Calculated properties

crystal & theory & remark & result \\
\hline
amorphous Si–As–Sb–Se (16 at.% Si, 30 at.% As, 11 at.% Sb and 43 at.% Se) & HSE06 hybrid DFT & a learned potential made the glass & calculated gap without tail states 2.15 eV \\
amorphous Hf91Te9 oxide & r2SCAN meta-GGA & a learned potential made the glass & static dielectric constant 17.8 \\
amorphous Si-B-O-N (cation ratio Si:B = 78:22, N/(N+O) = 0.36) & r2SCAN meta-GGA & a learned potential made the glass & static dielectric constant 5.14 \\
amorphous As–S (36 at.% As and 64 at.% S) & r2SCAN+rVV10 & a learned potential made the glass & density 2.971 g/cm³; Young's modulus 13.5 GPa; mean coordination 2.37; mean bond length 2.265 Å; formation energy -0.0530 eV/atom \\
amorphous ZrLaNbOx (Zr:La:Nb = 58:25:17) & r2SCAN meta-GGA & a learned potential made the glass & static dielectric constant 25.7 \\
amorphous Si-Ti-O (cation ratio Si:Ti = 91:9) & r2SCAN meta-GGA & a learned potential made the glass & static dielectric constant 4.31 \\
amorphous Si-Al-B-O-N (cation ratio Si:Al:B = 76:18:6, N/(N+O) = 0.46) & r2SCAN with HSE06's shift & a learned potential made the glass & calculated Tauc gap 5.33 eV; refractive index at 633 nm 1.752 \\
amorphous Zr-Y-Hf-O-N (cation ratio Zr:Y:Hf = 64:20:16, N/(N+O) = 0.5) & r2SCAN meta-GGA & a learned potential made the glass & static dielectric constant 25.5 \\
amorphous SiZnBOx (Si:Zn:B = 75:16:9) & r2SCAN meta-GGA & a learned potential made the glass & static dielectric constant 4.82 \\
amorphous HfLaSiOx (Hf:La:Si = 60:27:13) & r2SCAN+rVV10 & a learned potential made the glass & density 7.552 g/cm³; Young's modulus 109 GPa; mean coordination of the cations 6.17; mean bond length 2.189 Å; formation energy -3.65 eV/atom \\
amorphous La76Al24 oxide & r2SCAN with HSE06's shift & a learned potential made the glass & calculated Tauc gap 5.23 eV; refractive index at 633 nm 2.004 \\
amorphous In92Si8 oxide & r2SCAN+rVV10 & a learned potential made the glass & density 6.532 g/cm³; Young's modulus 108 GPa; mean coordination of the cations 5.50; mean bond length 2.130 Å; formation energy -1.89 eV/atom \\
amorphous Ge47As16Se37 & r2SCAN with HSE06's shift & a learned potential made the glass & refractive index at 1550 nm 3.923 \\
amorphous HfMgLaSrOx (Hf:Mg:La:Sr = 52:19:15:14) & r2SCAN meta-GGA & a learned potential made the glass & static dielectric constant 18.2 \\
amorphous aluminum zirconium oxide (Zr/(Al+Zr) = 0.23) & r2SCAN+rVV10 & a learned potential made the glass & density 3.865 g/cm³; Young's modulus 151 GPa; mean coordination of the cations 5.07; mean bond length 1.904 Å; formation energy -3.33 eV/atom \\
amorphous ZnSnInSiOx (Zn:Sn:In:Si = 35:27:26:12) & r2SCAN+rVV10 & a learned potential made the glass & density 5.980 g/cm³; Young's modulus 104 GPa; mean coordination of the cations 5.07; mean bond length 2.032 Å; formation energy -1.88 eV/atom \\